Fd-3m Si(110)/Fd-3m Ge(110) heterostructure, fit 3 / r2SCAN+rVV10 with HSE06 band edges / VBO (Si relative to Ge): -0.960 eV / CBO (Si relative to Ge): -0.516 eV; vs measured: the interface of Si with Ge: valence band offset = 0.81 eV (Ge's edge is the higher, strained Ge on (001) Si), conduction band offset = 0.26 eV (in size, capacitance-voltage)